Calculated properties

## CrV3 (space group P4/mmm, no. 123), (110) surface, 4.1 Å thick
SG4 results
vacuum work function: 4.61 eV

## La3P2S (space group P-3m1, no. 164), Vac_{La}⁰ (next to 3 P and 3 S), 54-atom host supercell
GGA-PBEsol results
remark: doubtful
DOS within ~0.4 eV of EF: 0.240 states/eV per atom